First-principles data

When the band of the rock of CH3 bonded to Si (mixed with the antisymmetric Si-C stretch of CH3 bonded to Si; the 2nd highest in wavenumber of 3 such; 2 modes per cell) at the reacting site after the step O-H* + SiMe3(NMe2) → O-SiMe3* + HNMe2 on 4H-SiC(0001), with one OH on each top Si atom (1.0 nm² cell) is calculated with rev-vdW-DF2 (remark: not checked against measurements; an idealized termination; the product may have lower forms), the infrared band strength per cell for out-of-plane polarisation is 2.1 km/mol.

When the reaction N-H* + MoCl5 → N-MoCl4* + HCl at a full inhibitor layer of butylamine (bound by BuNH2 → C4H11N*; 1.7 per nm²), less one molecule per cell, on a-Si$_3$N$_4$ with an areal density of 4.3 per nm² for NH$_2$ and 4.3 per nm² for NH (A = 1.16 nm² per cell) is calculated with HSE06-D3(BJ)//r2SCAN+rVV10 (remark: not checked against measurements; an unconfirmed saddle; its edge-sharing tetrahedra may be unusually reactive; one patch of a glass that a learned potential made; the slab has a lower form), the E$_{TS}$ relative to the separated reactants is -1.67 eV, the activation barrier from the adsorbed state is 0.22 eV and the ΔE‡ shift of the TS level by the inhibitor (inhibited − uninhibited, best site on each) is -0.41 eV.

When HfO$_2$:Fe (Pca2₁, 6.25% cation-site substitution, 1.56% of O sites vacant for charge balance) (σ = 0, single SQS configuration, Hf$_{30}$Fe$_2$O$_{63}$) is calculated with r2SCAN+rVV10, the average Bader charge per Fe atom is 1.86 e, the average Bader charge per Hf atom is 2.73 e and the average Bader charge per O atom is -1.36 e.

We ran r²SCAN on a Ga atom (neighbours O at 1.81, 1.91 and 1.92 Å; nearest metal Zn at 2.75 Å; 1.82 Å from the defect) with the most spin in its sphere at an O vacancy (charge +1; the missing O was bonded to 2 Ga and 1 Zn; nearest metals Ga at 1.8 Å, Ga at 1.8 Å, Zn at 2.1 Å, Zn at 2.9 Å and Zn at 3.6 Å) in underdense amorphous InGaZnO$_4$ of density 5.24 g/cm³ (remark: a learned potential made the glass; the structure isn't a minimum in HSE06; this form is never the stable one in HSE06) and found that its s-orbital spin population in the atom's PAW sphere is 0.129 electrons, its p-orbital spin population in the atom's PAW sphere is 0.123 electrons and its d contribution to the atomic spin moment inside the PAW sphere is 0.003 electrons.

When NH$_2$ on Mo(110) with preadsorbed ethylbenzene (1.1 molecules/nm²) (1.75 nm² cell, PhEt: ethylbenzene) is calculated with rev-vdW-DF2, the smallest bond length between N of the adsorbate and Mo of the surface is 2.17 Å and the length of the N–H bond in the adsorbed state is 1.02 Å.

When H$_2$S adsorbed on hydroxylated bixbyite Y$_2$O$_3$(111) with 3.1 × 10¹⁴ bridging OH per cm² (coverage 0.52 per nm², reacted: split into SH (on Y) and H (on O), 1 S-H bond opened) is calculated with RPBE-D3//r2SCAN+rVV10 (remark: not checked against measurements; other products may be lower), the reactive adsorption energy from the gas (negative if exothermic) is -1.71 eV.

When gaseous MoOF2 (name: difluorooxomolybdenum) is calculated with ωB97X-D3(BJ), the Mo Hirshfeld charge is 0.90 e, the O Hirshfeld charge is -0.33 e, the Hirshfeld net atomic charge on each fluorine is -0.29 e, the Hirshfeld N$_α$ − N$_β$ for the Mo atom is 1.89, the Hirshfeld N$_α$ − N$_β$ for the O atom is -0.04 and the Hirshfeld ρ$_s$ per F atom is 0.08.

We ran optB88-vdW//rev-vdW-DF2 on the reaction cyclo[C(CHCH)CH(O)CHCHCHCH]* → cyclo[C(CHC)CH(O)CHCHCHCH]* + H* on Ru(10-11) (remark: not checked against measurements) and found that its ΔE$_{rxn}$ (species adsorbed separately) is -0.35 eV.

We ran scalar-relativistic LDA on an isolated neutral P–Ir atom pair (lowest potential curve found, separated-atom asymptote set to zero) (remark: not checked against measurements) and found that its interatomic potential at 0.25 Å is 10662.0 eV, its interatomic potential at 0.3 Å is 6806.8 eV, its interatomic potential at 0.35 Å is 4564.2 eV, its interatomic potential at 0.4 Å is 3166.9 eV, its interatomic potential at 0.45 Å is 2241.2 eV and its interatomic potential at 0.5 Å is 1613.8 eV.

When a Mg-for-Ga substitution (MgGa) in GaSb ([defect] = 1×10²⁰ cm⁻³, q = -1, ignoring scattering from mobile carriers) is calculated with PBEsol (partly with r2SCAN force constants) + T-matrix and Boltzmann transport (remark: the same calculation in r2SCAN missed its lab check on dopants that give free carriers; the defect's scattering is probably a little low; the host's gap nearly or wholly closes in this functional), the lattice thermal conductivity at 300 K with defect scattering from force-constant changes only is 16.6 W/m·K.

When an interstitial Au atom ($\mathrm{Au_{i}}$) in α-quartz SiO$_2$ (charge 0, spin 1/2, about C1 symmetry, nucleus: O with 2 Si at 1.62 to 1.63 Å, 3.07 Å from the atom with the most spin) is calculated with DD-PBE0 on HSE06 geometries (remark: this charge is never the stable one), the ¹⁷O Fermi contact term is -12.9 MHz, the anisotropic part b of the ¹⁷O hyperfine interaction (A∥ = a$_{iso}$ + 2b) is -1.25 MHz, the nuclear quadrupole coupling constant of ¹⁷O is -5.57 MHz and the Voronoi spin population of the atom is 0.015 electrons.

When one Xe atom in amorphous Si$_{40}$O$_{40}$N$_{18}$C$_{10}$H$_{14}$ cell representing SiOCN with 11 at.% H (lowest-energy site in one cell, centered 3.18 Å from the nearest atom of the pristine glass, shortest contact Xe–H 3.20 Å) is calculated with r2SCAN+rVV10 (remark: not checked against measurements; the glass is a bond-switching model), the gas insertion energy E$_{ins}$ (w.r.t. the free gas, negative for binding) is -0.45 eV and the vibrational zero-point contribution to the solution energy E$_{sol}$ is 0.01 eV.

When N on O's site next to N on O's site in beta-Ga2O3 (C2/m) (in its lowest form at each charge) is calculated with HSE (remark: the pair may not be bound; not checked against measurements), the E$_f$(strained) − E$_f$(unstrained) for q = -2 at E$_F$ = E$_{VBM}$, hydrostatic ΔV/V$_0$ = -1.5% is 138 meV, the E$_f$(strained) − E$_f$(unstrained) for q = -2 at E$_F$ = E$_{VBM}$, hydrostatic ΔV/V$_0$ = +1.5% is -137 meV, the strain-induced shift in formation energy under -2% in-plane biaxial strain on (001), q = -2, E$_F$ = E$_{VBM}$ is 284 meV, the strain-induced shift in formation energy under +2% in-plane biaxial strain on (001), q = -2, E$_F$ = E$_{VBM}$ is -472 meV, the ΔE^f (q = -2, E$_F$ = E$_v$, σ ∥ [100], ε = -1%) is 54 meV and the ΔE^f (q = -2, E$_F$ = E$_v$, σ ∥ [100], ε = +1%) is -59 meV.

We ran HSE06 on r2SCAN geometries on an O atom (bonded to 3 In and 1 Zn; 3.80 Å from the defect) at interstitial H (charge +1; as a hydroxyl; nearest metals Zn at 2.4 Å, Zn at 2.5 Å, Zn at 2.6 Å, Zn at 2.6 Å and Zn at 2.7 Å) in amorphous indium zinc oxide with an atomic In:Zn ratio of 1:5 (remark: such values missed their lab check; a learned potential made the glass; includes a lasting rearrangement of the glass; the sign means little, as η is near 1) and found that its C_Q(¹⁷O) is -2.70 MHz.

When the reaction SiH4(g) → SiH3* + H* (dissociative adsorption; SiH3 goes to the Al adatom and H to the Al rest atom) at an adatom and the nearest rest atom (bare Al and bare Al) on 2×2 Al-adatom reconstruction of clean AlN(0001) (in-plane supercell area of 1.00 nm²) is calculated with transition-state theory on RPBE//r2SCAN+rVV10 (remark: r2SCAN+rVV10 missed its lab check on barriers; other bonds change too), the log_10 r for barrier crossing from the gas phase (r in s⁻¹ per unoccupied site, p = 1 Torr, T = 1100 °C) is 2.2, the log_10 r for barrier crossing from the gas phase (r in s⁻¹ per unoccupied site, p = 1 Torr, T = 1350 °C) is 2.5 and the log_10 r for barrier crossing from the gas phase (r in s⁻¹ per unoccupied site, p = 1 Torr, T = 1600 °C) is 2.7.

When a C atom (bonded to H, 2 C and Co; one of 6 alike) of intact adsorbed CoCp2 on clean RuAl(110) (surface coverage 1.00 nm⁻²) is calculated with PBEsol ΔSCF on r2SCAN+rVV10 geometries (remark: not checked against measurements; partly dissociated, with a bond stretched by over 18%; at best metastable, as a reacted form is lower), the carbon 1s core-electron binding energy shift (ΔCEBE) from C bonded to 4 H in gaseous CH$_4$, after addition of the work function of the surface without adsorbate is -1.55 eV.

When the reaction Ni(tmeda)Cl2* → Ni(CH3N(CH2)CH2CH2N(CH3)CH3)Cl2* + H* on Ni/Si-terminated NiSi(111) precovered with 2.6 Si per nm² (1.54 nm² cell, tmeda: tetramethylethylenediamine) is calculated with harmonic transition-state theory on RPBE//rev-vdW-DF2 (remark: an adsorbed state may be short-lived; may be too fast, as any rise to the separated fragments isn't counted; may be bound too weakly, as this method favours another spin), the decadic logarithm of the forward rate coefficient in s⁻¹ at 200 °C is -4.8, the decadic logarithm of the forward rate coefficient in s⁻¹ at 300 °C is -1.6 and the decadic logarithm of the forward rate coefficient in s⁻¹ at 400 °C is 0.8.

When the H-transfer step from adsorbed CHCHCCH to the Cu(111) surface, CHCHCCH* → CHCHCC* + H* is calculated with optB88-vdW//rev-vdW-DF2 (remark: the same calculation in rev-vdW-DF2 missed its lab check), the intrinsic activation energy of the surface step, from the adsorbed reactant is 1.35 eV.

We ran r²SCAN on an N dangling bond (backed by three Ga) with O in place of the N near the interface of SiO2 on the polar faces of GaN (1.1 Å inside GaN from interface 2, SiO$_2$/GaN on the (000$\bar{1}$) N face) (remark: one site in one model; shallow levels aren't counted) and found that its charge state stable throughout the band gap of GaN is 0.00 e.

We ran harmonic transition-state theory on rev-vdW-DF2 on the decomposition of surface-bound SiHOCH$_3$ to surface-bound CH$_3$O and SiH on silicon-terminated TaSi$_2$(10$\bar{1}$2) (remark: this method missed its lab check on barriers) and found that its log10 of the reverse rate constant in s⁻¹ at 300 °C, per site at unit coverages is 8.5.

We ran r2SCAN + a Boltzmann size-effect model on YCo$_2$B$_2$ (I4/mmm, #139) (single-crystalline, (100) top surface, in-plane current with I ⟂ [010], specularity parameter p = 0 at all surfaces) (remark: not checked against measurements; its bulk resistivity comes from a calculation that missed its lab check) and found that its square-wire resistivity at 295 K and 5 nm linewidth is 27.8 uOhm cm, its square-wire resistivity at 295 K and 10 nm linewidth is 18.9 uOhm cm and its square-wire resistivity at 295 K and 20 nm linewidth is 14.1 uOhm cm.

We ran rev-vdW-DF2//r2SCAN+rVV10 on the reaction AlMe2(OiPr) → AlMe(OiPr)* + Me* (dissociative adsorption) on clean iridium (111) surface (A = 1.02 nm² per surface cell) (remark: not checked against measurements) and found that its reactant adsorption energy (negative if bound) is -2.38 eV, its reaction energy with the separated reactants as the zero of energy, to the product is -2.32 eV and its product energy referenced to the separated reactants, at the energetically preferred site found is -2.61 eV.

We ran RPBE on r2SCAN geometries on Sb substituting for Ni in amorphous Zr$_{61}$Ni$_{39}$ (arithmetic mean over sites) (remark: not checked against measurements; a learned potential made the glass; some hops end in hardly any well; only 2 sites gave a value; sites were chosen for an easy hop of the host's atom) and found that its activation barrier for a jump into an adjacent vacant Ni site is 0.14 eV.

We ran GGA-PBEsol on the band of the bend of SiH bonded to Cl and two Si (mixed with the wag of SiH2 bonded to two Si; the lower in wavenumber of 2 such; one mode per cell) at the reacting site before the step Cl* + H* → HCl(g) (with both atoms from the first of two neighbouring top atoms that aren't dimerised (SiH-Cl and SiH-H); each site atom also has an outer H) on Si(001)-(2×1) surface terminated with hydrogen except at the reaction site (in-plane cell area of 2.4 nm²) and found that its harmonic normal-mode frequency is 608 cm^-1.

When the gas-phase dissociation TaCl4(OtBu) → TaCl4 + OtBu is calculated with B2GP-PLYP-D3(BJ)//ωB97X-D3(BJ) (remark: not checked against measurements), the bond dissociation energy D_0 is 4.55 eV.

We ran harmonic transition-state theory on rev-vdW-DF2 on CCHCCHCHCHCO(a) → CHCHCHCCHC(a) + CO(a) on the rhodium (111) surface (remark: this method missed its lab check on barriers) and found that its decadic logarithm of the forward rate coefficient in s⁻¹ at 200 °C is 6.4, its decadic logarithm of the forward rate coefficient in s⁻¹ at 300 °C is 7.8, its decadic logarithm of the forward rate coefficient in s⁻¹ at 400 °C is 8.7 and its log10 of the reverse rate constant in s⁻¹ at 300 °C, per site at unit coverages is 1.8.

When anatase TiO$_2$:Hf (1 Hf_Ti per 8 f.u.) (stress-free, space group P-42m, the ideal anatase cell's axes a ≤ b, single domain at 0 K and fixed strain) is calculated with r2SCAN+rVV10 with PBEsol's Born charges and ε∞ (remark: this method missed its lab check), the ⟨ε$_s$⟩ is 55.9, the static relative permittivity along the a axis is 71.2, the static permittivity ε$_b$ is 71.2 and the static dielectric constant along c is 25.1.

When F2 adsorbed on Ge(100)-(2×1), with one H on each dimer atom (coverage 0.78 per nm², reacted: split into HF (with H from the surface, unbound) and F (on Ge), 1 F-F bond opened) is calculated with ωB97M-V//r2SCAN+rVV10 (remark: not checked against measurements), the reactive adsorption energy from the gas (negative if exothermic) is -6.60 eV.

When polar orthorhombic (Pca21) HfO2 (stress-free, uniform polarization reversal with the polar and spacer layers swapping roles) is calculated with DFT-LDA (remark: not checked against measurements), the P$_s$ along c (ΔP/2) is 56.9 μC cm⁻².

We ran B2GP-PLYP-D3(BJ)//ωB97X-D3(BJ) on the gas-phase dissociative ionization e⁻ + GeMe(NMe2) → GeMe⁺ + NMe2 + 2 e⁻ (remark: not checked against measurements) and found that its thermochemical threshold at 0 K is 10.31 eV.

We ran HSE06+rVV10 on r2SCAN+rVV10 geometries on single Ti atom on freestanding pristine monolayer 1H-WSe$_2$ (adatom at its adsorption site, supercell with 81 sheet atoms) and found that its highest occupied level relative to vacuum on the atom side is -3.85 eV and its lowest unoccupied level relative to vacuum on the atom side is -3.33 eV.

We ran rev-vdW-DF2 on NiHCl adsorbed on NiAl(110) exposing both Al and Ni atoms and found that its total net Bader charge summed over the adsorbate atoms is -1.14 e, its ΔΦ (after minus before adsorption) at one adsorbate per 0.94 nm² is 0.20 eV and its highest harmonic wavenumber of the adsorbate is 1383 cm^-1.